First-principles data

Calculations on rock-salt MgS in Fm-3m with DFT (LDA) yield a birefringence n_∥ − n_⊥ relative to the optic axis of 0.000. With DFT-PBEsol, we obtain for K₄Li₄TeS₃ in I4mm a birefringence n_∥ − n_⊥ relative to the optic axis of -0.042. Calculations on Mg₃STe₂ in I-4m2 with DFT-PBEsol yield a birefringence n_∥ − n_⊥ relative to the optic axis of 0.025. With DFT-PBEsol, we obtain for SnSi3C4 in P-43m a birefringence n_∥ − n_⊥ relative to the optic axis of 0.000. With DFT-PBEsol, we obtain for InScN₂ in P-4m2 (in the unit cell of InGaN₂) (remark: doubtful) a birefringence n_∥ − n_⊥ relative to the optic axis of -0.026.